DFT-r2SCAN run on low-density a-InGaZnO4 model with ρ = 5.53 g·cm⁻³, O atom (bonded to 3 In and 1 Zn; 3.24 Å from the defect) at interstitial H (charge -1; as a hydroxyl; nearest metals Zn at 2.4 Å, Zn at 2.5 Å, Zn at 2.7 Å, In at 3.2 Å and Ga at 3.3 Å) (remark: such values missed their lab check; a learned potential made the glass; it may ionize in a larger cell; metals trap two of the electrons, and in HSE06 such forms are almost never as stable as charge +1; includes a lasting rearrangement of the glass) finished: ¹⁷O C_Q = -2.60 MHz, quadrupolar asymmetry parameter ηQ = 0.30